Compound & Space group & Case & Method & Result \\
\hline
CaMgAg & Pnma & - & r2SCAN & mean Bader atomic volume of calcium 16.0 Å3; mean Bader atomic volume of magnesium 11.8 Å3; mean Bader atomic volume of silver 46.7 Å3 \\
Na6(SO4)2IF & Fm-3m & - & r2SCAN & mean Bader atomic volume of sodium 8.5 Å3; mean Bader atomic volume of sulfur 3.6 Å3; mean Bader atomic volume of iodine 51.9 Å3; mean Bader atomic volume of oxygen 18.1 Å3; mean Bader atomic volume of fluorine 13.2 Å3 \\
MgPt4Zn3 & I4/mmm & - & r2SCAN & D(EF) with spin-orbit interaction 0.22 per eV per atom; E_coh (SOC) 4.02 eV/atom \\
BaSrCeZrO6 & P-1 & - & HSE06 & computed band gap Eg 4.28 eV \\
Mn2AuN & P6_3/mmc & - & r2SCAN & main component Vzz of the EFG tensor at Mn -2.13 ×10²¹ V/m²; EFG asymmetry parameter η at the Mn site 0.49; Mn quadrupolar coupling constant CQ (absolute value) 17.0 MHz; max. NQR freq. (Mn) 4.88 MHz; main component Vzz of the EFG tensor at N 0.62 ×10²¹ V/m²; EFG asymmetry parameter η at the N site 0.91 \\
SrLa2Fe2O7 & I4mm & - & HSE06 & computed Eg^dir 3.70 eV \\
orthorhombic praseodymium scandium oxide & - & - & r2SCAN & electron effective mass m* 1.60 m0 \\
FeInCrF6 & C2 & - & r2SCAN+U & mean Fe spin moment together with the spin it induces in its surroundings 4 Bohr magnetons; mean Cr spin moment together with the spin it induces in its surroundings 3 Bohr magnetons \\
Sc5Ru & C2/m & - & r2SCAN & mean Bader effective charge QB of Sc 0.64 e; mean Bader effective charge QB of Ru -3.21 e \\
Au7Zn2Al & C2/c & - & r2SCAN & D(EF) with spin-orbit interaction 0.25 per eV per atom \\
Ca6Mg3Zn & P2_1/m & - & r2SCAN & Drude plasma energy ħΩ_p 2.73 eV; Fermi velocity vF (rms) 3.40 ×10⁵ m/s; ρλ 24.8 ×10⁻¹⁶ Ω m²; min. plasma freq. 2.54 eV; plasma frequency along the direction where it is highest 3.01 eV; resistivity × MFP along the best axis 21.3 ×10⁻¹⁶ Ω m² \\
Sr2Sn(OH)8 & P21/c & - & r2SCAN & main component Vzz of the EFG tensor at Sr -5.89 ×10²¹ V/m²; EFG asymmetry parameter η at the Sr site 0.40; Sr quadrupolar coupling constant CQ (absolute value) 43.5 MHz; max. NQR freq. (Sr) 7.15 MHz; main component Vzz of the EFG tensor at Sn -4.02 ×10²¹ V/m²; EFG asymmetry parameter η at the Sn site 0.94 \\
Sr2Pt2Bi3 & C2/m & - & r2SCAN+rVV10 & reflectivity (450 nm) 46 %; reflectivity (550 nm) 55 %; reflectivity (633 nm) 56 %; reflectivity (650 nm) 56 % \\
SrMg2AuSn & I4mm & - & r2SCAN & interband contribution to ε2 at 3 eV 8.4; interband contribution to ε2 at 5 eV 5.3 \\
Rb3GaF6 & P-1 & - & r2SCAN & me* (7° from [101]) 0.50 m0; effective electron mass m*e (⊥ to that direction) 0.51 m0 \\
TlNpTiCl6 & P-31c & - & r2SCAN+U & number of electrons in occupied 6s states per Tl atom 2.0; mean energy of the filled thallium 6s states measured from the valence band edge -4.95 eV; number of electrons in occupied 6p states per Tl atom 0.6; number of electrons in occupied 6d states per Np atom 1.6; number of electrons in occupied 5f states per Np atom 4.2; mean energy of the filled neptunium 5f states measured from the valence band edge -1.11 eV \\
Ba4PuRu3O12 & R-3m & - & r2SCAN+U & Drude plasma energy ħΩ_p 0.48 eV; Fermi velocity vF (rms) 1.09 ×10⁵ m/s; ρλ 266 ×10⁻¹⁶ Ω m²; min. plasma freq. 0.35 eV; plasma frequency along the direction where it is highest 0.67 eV; resistivity × MFP along the best axis 154 ×10⁻¹⁶ Ω m² \\
Fe2CoRh & P4/mmm & - & r2SCAN & N(EF) 0.63 per eV per atom \\
YV2Ga4 & I4/mmm & - & r2SCAN & formation energy -0.51 eV/atom \\
Ni8ZnGe2 & C2/m & - & r2SCAN & CIELAB lightness 80; a* (CIELAB colour) 2; CIE 1976 b* coordinate 7; C* (CIELAB color) 8 \\
Cd2UOsO8 & Cmmm & 189Os Mössbauer spectrum & r2SCAN & Os isomer shift relative to a ¹⁸⁹Ir source -0.76 mm/s \\
Ag3CrCl7 & Cm & - & r2SCAN+U+rVV10 & magnetic moment per atom 0.24 μ_B/atom \\
Li2HgInF8 & I-4m2 & - & HSE06 & computed band gap Eg 1.98 eV \\
MnAg4Au3 & C2/m & - & r2SCAN & maximum spin moment within an atomic sphere 4.32 Bohr magnetons \\